DFT results

BaY2O4 (space group Pnma) / DFT-HSE06 / calculated E_gap 4.84 eV
monoclinic Rb3AlO3 (space group C2/m, monoclinic) / DFT-HSE06 / calculated E_gap 4.29 eV
Al2SiSe (space group I-42d) / DFT-HSE06 / calculated E_gap 1.78 eV
Bi2Si3O9 (space group P63/m) / DD-r²SCANH with spin-orbit coupling / calculated E_gap 6.12 eV
stannite Cu2ZnSiTe4 / HSEsol / calculated E_gap 1.08 eV [experimental value: band gap 1.47 eV (stannite, 300 K, direct)]
orthorhombic Bi2SiO5 (space group Cmc2_1, orthorhombic) / DD-RSH-CAM with spin-orbit coupling / calculated E_gap 4.67 eV
orthorhombic BaZnF4 (space group Cmc2_1, orthorhombic) / DFT-HSE06 / calculated E_gap 7.14 eV
monoclinic HgIn4P4S (space group Cm, monoclinic) / DFT-HSE06 / calculated E_gap 1.29 eV
orthorhombic La2SnO (space group Cmcm, orthorhombic) / DFT-HSE06 / calculated E_gap 0.00 eV
monoclinic Zn2Sn2As3N (space group C2, monoclinic) / DFT-r2SCAN / calculated E_gap 0.00 eV
trigonal SrInIO6 (space group P-31c, trigonal) / DFT-HSE06 / calculated E_gap 4.25 eV
orthorhombic SrNiSn2 (space group Cmcm, orthorhombic) / DFT-r2SCAN / calculated E_gap 0.00 eV
orthorhombic Rb4SnO3 (space group Pbca, orthorhombic) / HSEsol / calculated E_gap 2.87 eV
monoclinic Ba2SiTe4 (space group P2_1, monoclinic) / DFT-HSE06 / calculated E_gap 1.94 eV
orthorhombic Sc3Au (space group Cmcm, orthorhombic) / DFT-PBEsol / calculated E_gap 0.00 eV
BaSnGe3O9 (space group P-6c2) / DFT-HSE06 / calculated E_gap 4.88 eV
pyrochlore Nd2Sn2O7 / DFT-HSE06 (remark: 4f levels left out) / calculated E_gap 4.45 eV [experimental value: band gap 3.5 eV (pyrochlore)]
monoclinic Cu2MgSiSeS3 (space group Cm, monoclinic) / DFT-HSE06 / calculated E_gap 2.73 eV
monoclinic Ba2Mo3O10 (space group C2/m, monoclinic) / DFT-HSE06 / calculated E_gap 0.00 eV
monoclinic AgTeO3 (space group P2_1/m, monoclinic) / r²SCANh / calculated E_gap 2.60 eV
YBO3 (space group Cmcm) / DD-RSH-CAM with spin-orbit coupling / calculated E_gap 8.99 eV
triclinic Pb4Zr3TiO12 (space group P1, triclinic) / DFT-HSE06 / calculated E_gap 3.97 eV
Ca12Be17O29 (space group F-43m) / DFT-HSE06 / calculated E_gap 5.05 eV
wallisite TlPbCuAs2S5 / DFT-HSE06 / calculated E_gap 1.99 eV